PtHg5 (space group P-62m)
functional: BEEF-vdW
E_f: 0.31 eV/atom

TlKS (space group Pnma)
functional: DFT-HSE06
calculated band gap E_g: 1.96 eV

C7H3ClN2O2 (space group P-1), at p = 3 GPa
functional: DSH
calculated band gap E_g: 4.88 eV

β-oxygen (space group R-3m), -1% equibiaxial strain in (0001)
functional: TM
maximum local spin moment: 0.801 Bohr magnetons

Au2CuAgIn4Te8 (space group Amm2), +3% (001) biaxial strain, out-of-plane dimension fixed
functional: DFT-r2SCAN
nearest-neighbor distance averaged over all atoms: 2.774 Å
min. Ag–1NN distance: 2.817 Å
longest Ag–neighbour distance in the first coordination sphere: 2.822 Å

Cd7S5SeTe (space group R3m)
functional: DFT-PBEsol
average volume per atom: 21.1 Å3/atom

Ta4Co7Ag (space group R-3m), -3% strain applied along the [1-100] axis
functional: MACE-MPA-0 (machine-learned potential)
E_strain: 8.757 meV atom⁻¹
uniaxial stress (+ tensile, − compressive): -7.003 GPa

Hf3Sn (space group Cmcm)
functional: optPBE-vdW
calculated band gap E_g: 0.00 eV

Sc3InGaN5 (space group Imm2)
functional: DFT-HSE06
E_f: -1.20 eV/atom

BaMgAg2Al (space group I-4m2), +0.5% strain applied along the [110] axis
functional: DFT-PBEsol
DOS within ~0.2 eV of E_F: 0.566 states/eV per atom
E_strain: 0.066 meV atom⁻¹
uniaxial stress (+ tensile, − compressive): 0.159 GPa

Eu2SnSeTe2 (space group Imm2)
functional: DFT-r2SCAN
remark: doubtful: it includes the strain energy of another functional's geometry
energy relative to the Immm ordering: 3.058 meV atom⁻¹

CsGeSbBr6 (space group P312)
functional: DFT-r2SCAN
E_f: -1.08 eV/atom